Mo (Im-3m), B-N pair (interstitial B and interstitial N), 108-site supercell by r²SCAN → B-N distance (in the most stable configuration found) 3.66 Å
reactant complex of the gas-phase ligand exchange Sc(Me-amd)Cp2 + BH3 → ScHCp2 + BH2N(C(CH3)(NCH3))(CH3), singlet; Me-amd: N,N'-dimethylacetamidinate by ωB97X-D3(BJ) → B-N distance (bond that the reaction forms) 1.66 Å, B-N Mayer bond order (bond that the reaction forms) 0.64
second intermediate in the aqueous cleavage of the B-N bond of B(NH2)2-NHB(NH2)2 (a cluster model of boron nitride) by HF with H3O⁺, 3 further explicit waters, etchant at 1 mol/L, its parts already together, associative path; at this point: adduct by B3LYP-D4/C-PCM → B-N distance (bond to the leaving group) 1.483 Å, B-F distance (new bond) 1.420 Å, angle between the new bond and the bond to the leaving group 114 degrees